RuCuAl2(1 1 0) surface (Cmme), 8.7 Å thick film
functional: DFT (PBE)
vacuum work function: 4.64 eV

BaAg2TiS4(0 1 0) surface (I222), 10.5 Å thick film
functional: rev-vdW-DF2
valence band maximum below the vacuum level: 5.61 eV

MgS2(11-20) surface (R-3m), 9.8 Å thick film
functional: hybrid DFT (HSE06)
valence band maximum below the vacuum level: 5.63 eV

YAl3N4 (Cm), C-for-N substitution (site 3 of 8), doped with 6.25% carbon
functional: DFT (PBEsol)
total spin moment per cell: 1 μ_B
maximum atom-resolved spin moment: 0.396 μ_B